* aqueous reaction in which a water molecule cleaves the Si-O bond of Si(OH)₃-OB(OH)₂ (model cluster for borosilicate glass), associative reaction in pure water with 3 more waters included explicitly: ωB97M-V/SMD//B3LYP-D4 (remark: this method missed its lab check) Eel(product complex) − Eel(separated reactants) -49.8 kJ mol⁻¹
* second transition state in the aqueous cleavage of the Si-Si bond of SiH3-SiH3 (a cluster model of silicon) by NH3, 3 further explicit waters, etchant at 1 mol/L, direct path with no adduct; at this point: 2 H transfers: B3LYP-D4/C-PCM Si–Si distance to the leaving group 4.070 Å, imag. freq. (abs. value) 1262 cm⁻¹
* surface reaction Si₂H₆_ad → SiH₃SiH₂_ad + H_ad on Si-terminated MoSi₂(112) (tetragonal phase) in the presence of 19.4 coadsorbed Mo per nm², slab cell with a surface area of 1.24 nm²: r2SCAN+rVV10//rev-vdW-DF2 (remark: the same calculation in rev-vdW-DF2 missed its lab check on clean surfaces' barriers; the surface itself rearranges; the layer rearranges into a lower form than its reference; only an estimate, as no saddle converged) saddle-point energy with respect to the gaseous reactant -3.48 eV
* the gas-phase reaction TeEt2 + HF → TeEtF + C2H6: ωB97M(2)//PBE0-D3(BJ) (remark: not checked against measurements; the barrier from the reactants' complex may be much higher) single-step enthalpy barrier at 298 K from separated reactants 217.6 kJ mol⁻¹